Computed values

Ni2TiSi (Fm-3m, No. 225) by r²SCAN (remark: without LO-TO splitting) => highest phonon wavenumber at q = 0 (without LO–TO splitting) 312 cm^-1
ZnPbSeTe (R3m, No. 160) by SevenNet-l3i5+D3(BJ) (machine-learned potential) (remark: without LO-TO splitting) => highest phonon wavenumber at q = 0 (without LO–TO splitting) 188 cm^-1
AuNb4SiC2 (P-6m2, No. 187) by GGA-PBEsol (remark: without LO-TO splitting) => highest phonon wavenumber at q = 0 (without LO–TO splitting) 640 cm^-1
W2Nb2CN3 (P3m1, No. 156) by GGA-PBEsol (remark: without LO-TO splitting) => highest phonon wavenumber at q = 0 (without LO–TO splitting) 717 cm^-1